Computed values

HISS predicts that tetragonal Zr₃Te (P4/mmm, No. 123) has a mean density of states in a window of roughly ±0.2 eV centred on E_F of 0.609 states/eV per atom and a ⟨v_F⟩ of 4.674 10⁵ m/s.

LDA predicts that monoclinic Sc₅GeSe₃S₂ (Cm, No. 8) has a mean density of states in a window of roughly ±0.4 eV centred on E_F of 0.239 states/eV per atom.

HSE06 predicts that tetragonal YAu₂(001) (I4/mmm, No. 139) (13.4 Å film) (remark: doubtful: it includes the strain energy of another functional's geometry) has a surface energy γ of 1.37 J m⁻².

r²SCAN gives tetragonal Ba₂InO₃F(100) (P4/nmm, No. 129) (10.4 Å film) a theoretical minimum direct energy gap of 2.198 eV.